- C at the (114)[1-10] Σ9 STGB of bcc Mo, interstitial, 4.75 solute atoms per nm²: r2SCAN meta-GGA shortest C–Mo interatomic distance 2.18 Å, Bader-analysis charge state of the carbon solute (negative = electrons gained) -1.55 e, expansion normal to the boundary relative to the clean boundary 0.15 Å